1. tetragonal NiTi3 [P4/mmm, tetragonal], lattice parameters set to Zr3Ni values: HSE06 density of states within about 0.2 eV of the Fermi energy 0.977 states/eV per atom, Fermi-surface average of vF 2.601 10⁵ m/s
2. rhombohedral CLu5 [R-3m, rhombohedral], lattice parameters set to Sc5C values: SG4 density of states within about 0.2 eV of the Fermi energy 0.919 states/eV per atom
3. hexagonal Ag5In [P-62m, hexagonal]: vdW-DF3-opt1 density of states within about 0.2 eV of the Fermi energy 0.280 states/eV per atom
4. tetragonal CuHfTi [I4mm, tetragonal]: PBEsol density of states within about 0.2 eV of the Fermi energy 0.606 states/eV per atom, Fermi-surface average of vF 3.379 10⁵ m/s, G_Hill 59.30 GPa, Young's modulus E in the Hill approximation 154.9 GPa, C11 211.1 GPa, C12 80.13 GPa
5. tetragonal CuNi2W [P4/mmm, tetragonal]: r²SCAN density of states within about 0.2 eV of the Fermi energy 0.552 states/eV per atom, Fermi-surface average of vF 4.240 10⁵ m/s, ħω_p (directional average) 5.558 eV, basal-plane Drude plasma energy ħω_p 5.754 eV, c-axis Drude plasma frequency 5.144 eV, directionally averaged resistivity–mean free path product 9.018 10⁻¹⁶ Ω m²
6. orthorhombic ordered Nb0.5Ta0.5WSi [Fmm2, orthorhombic]: r²SCAN density of states within about 0.2 eV of the Fermi energy 0.699 states/eV per atom, ħω_p (directional average) 4.305 eV, directionally averaged resistivity–mean free path product 11.50 10⁻¹⁶ Ω m²
7. tetragonal AgCoCuTi [P4mm, tetragonal]: LDA density of states within about 0.2 eV of the Fermi energy 0.878 states/eV per atom, Fermi-surface average of vF 2.383 10⁵ m/s
8. HfPdNi2Ge2 [P4mm], +1% biaxial strain in the (001) plane: r²SCAN density of states within about 0.2 eV of the Fermi energy 0.928 states/eV per atom, ħω_p (directional average) 3.692 eV, basal-plane Drude plasma energy ħω_p 4.032 eV, directionally averaged resistivity–mean free path product 11.05 10⁻¹⁶ Ω m², in-plane ρλ product 9.591 10⁻¹⁶ Ω m², c-axis resistivity–mean free path product 15.91 10⁻¹⁶ Ω m²
9. orthorhombic Al2Ti [Cmcm, orthorhombic]: LAK density of states within about 0.2 eV of the Fermi energy 0.666 states/eV per atom
10. Ni3Co [Pm-3m], on the lattice of Ni3Sn: PBEsol density of states within about 0.2 eV of the Fermi energy 1.831 states/eV per atom, Fermi-surface average of vF 1.888 10⁵ m/s, spin polarisation in the vicinity of the Fermi level -82.78 %, largest atomic spin magnetic moment 1.912 μ_B; vs experiment: unstrained Ni3Co (Fm-3m): ordered moment = 1.9 μB (for Co, neutron diffraction)
11. tetragonal Ge2Ta [I4/mmm, tetragonal]: PBEsol density of states within about 0.2 eV of the Fermi energy 0.273 states/eV per atom, Fermi-surface average of vF 7.889 10⁵ m/s
12. cubic Au3BLa [Pm-3m, cubic]: MGGAC density of states within about 0.2 eV of the Fermi energy 0.461 states/eV per atom
13. WCu2Ni [Pmmm], on the lattice of WPt2Ni: HSEsol+SOC density of states within about 0.2 eV of the Fermi energy 0.500 states/eV per atom, Fermi-surface average of vF 3.901 10⁵ m/s
14. cubic Rh2Sb [Fm-3m, cubic]: LAK density of states within about 0.2 eV of the Fermi energy 0.438 states/eV per atom, Fermi-surface average of vF 6.911 10⁵ m/s
15. Pd8TeS [P-4], -1.6% biaxial strain in the (001) plane: HSE06 density of states within about 0.2 eV of the Fermi energy 0.338 states/eV per atom, E_strained − E_unstrained 3.794 meV atom⁻¹, average in-plane normal stress (+ tensile, − compressive) -2.355 GPa
16. trigonal Cu3Ge2Rh4 [P-3m1, trigonal]: MS0 density of states within about 0.2 eV of the Fermi energy 0.658 states/eV per atom
17. body-centered tetragonal In, +2% [001] uniaxial strain, lateral dimensions fixed: HSE06 density of states within about 0.2 eV of the Fermi energy 0.371 states/eV per atom, Fermi-surface average of vF 17.50 10⁵ m/s
18. MnP-type NiSi [Pnma, orthorhombic], +0.75% [010] uniaxial strain: rev-vdW-DF2 density of states within about 0.2 eV of the Fermi energy 0.274 states/eV per atom, E_strained − E_unstrained 0.199 meV atom⁻¹, stress along the uniaxial loading direction (positive for tension) 0.985 GPa
19. orthorhombic NiPZr2 [Amm2, orthorhombic]: r2SCAN+rVV10 density of states within about 0.2 eV of the Fermi energy 0.719 states/eV per atom, Fermi-surface average of vF 2.927 10⁵ m/s, ħω_p (directional average) 3.239 eV, directionally averaged resistivity–mean free path product 15.08 10⁻¹⁶ Ω m²
20. tetragonal Al2RuW [P4/mmm, tetragonal]: MS2 density of states within about 0.2 eV of the Fermi energy 0.706 states/eV per atom, Fermi-surface average of vF 4.678 10⁵ m/s
21. cubic VZn3 [Pm-3m, cubic]: r²SCAN density of states within about 0.2 eV of the Fermi energy 0.464 states/eV per atom, Fermi-surface average of vF 3.867 10⁵ m/s, ħω_p (directional average) 4.029 eV, directionally averaged resistivity–mean free path product 14.15 10⁻¹⁶ Ω m²
22. tetragonal ordered Ba2LaAl0.5In0.5O [I4/mmm, tetragonal]: HISS density of states within about 0.2 eV of the Fermi energy 0.543 states/eV per atom
23. tetragonal ordered Zr2.5Ti0.5Sn [I4/mmm, tetragonal], +1.5% [001]/[110] shear strain: PBEsol density of states within about 0.2 eV of the Fermi energy 1.223 states/eV per atom, E_strained − E_unstrained 1.099 meV atom⁻¹, tangential stress 1.120 GPa
24. hexagonal AlPd2Sr [P6_3/mmc, hexagonal]: PBEsol density of states within about 0.2 eV of the Fermi energy 0.434 states/eV per atom, G_Hill 29.36 GPa, Young's modulus E in the Hill approximation 75.80 GPa, C11 128.4 GPa, C12 54.76 GPa, C13 34.08 GPa
25. tetragonal Au2InTa2 [I4/mmm, tetragonal], lattice parameters set to Ta2Rh2In values: r²SCAN density of states within about 0.2 eV of the Fermi energy 0.915 states/eV per atom, ħω_p (directional average) 5.073 eV, basal-plane Drude plasma energy ħω_p 5.552 eV, c-axis Drude plasma frequency 3.946 eV, directionally averaged resistivity–mean free path product 9.355 10⁻¹⁶ Ω m², in-plane ρλ product 7.748 10⁻¹⁶ Ω m²
26. RuTiCN [Amm2]: r²SCAN density of states within about 0.2 eV of the Fermi energy 0.624 states/eV per atom
27. TaAgPtNi [I-4m2]: PBEsol density of states within about 0.2 eV of the Fermi energy 0.797 states/eV per atom, Fermi-surface average of vF 2.530 10⁵ m/s, G_Hill 71.72 GPa, Young's modulus E in the Hill approximation 195.0 GPa, C11 276.8 GPa, C12 222.9 GPa
28. cubic AlCuNiZr [F-43m, cubic], under biaxial strain of +1.5% in the (001) plane, other dimensions fixed: MS-PBEl density of states within about 0.2 eV of the Fermi energy 0.458 states/eV per atom, Fermi-surface average of vF 3.850 10⁵ m/s, E_strained − E_unstrained 5.568 meV atom⁻¹, average in-plane normal stress (+ tensile, − compressive) 4.446 GPa
29. hexagonal B6MgY2 [P6/mmm, hexagonal]: LDA density of states within about 0.2 eV of the Fermi energy 0.394 states/eV per atom
30. trigonal N2NbV [P3m1, trigonal], lattice parameters set to NbAlN2 values: HSE06 density of states within about 0.2 eV of the Fermi energy 0.295 states/eV per atom, Fermi-surface average of vF 4.270 10⁵ m/s
31. tetragonal CuGaPt2 [P4/mmm, tetragonal]: r²SCAN density of states within about 0.2 eV of the Fermi energy 0.196 states/eV per atom, Fermi-surface average of vF 5.467 10⁵ m/s
32. tetragonal CGeSi2 [P-4m2, tetragonal], under 2.5 GPa pressure: vdW-DF-cx density of states within about 0.2 eV of the Fermi energy 0.173 states/eV per atom, Fermi-surface average of vF 4.689 10⁵ m/s